First-principles data

When ordered ZnSe₀.₂Te₀.₈ in I4̄m2 is calculated with GGA-PBEsol, the electron band mass is 0.08 m_e.
When AgLuSSe in C2/m is calculated with r²SCAN, the electron band mass is 0.23 m_e.
When ZrHgAg₂S₂Te₂ in C2 is calculated with TASK, the electron band mass is 0.42 m_e.
We ran HSEsol on C₁₀H₂₂MnN₄O₁₆P₄ in P1̄ (remark: doubtful) and found that its electron band mass is 6.73 m_e.
We ran GGA-PBEsol on BiMgKI₆ in P312 ((0001) plane strained biaxially by +0.5%) and found that its electron band mass is 0.91 m_e.
When KTlO in C2/m (-2.4% uniaxial strain along [010]) is calculated with mBJ, the electron band mass is 0.49 m_e.
When xenon (Xe) in Im3̄m is calculated with TASK, the electron band mass is 0.46 m_e.
We ran r²SCAN on Tl₂TeCl₄I₂ in I4/m and found that its electron band mass is 0.79 m_e.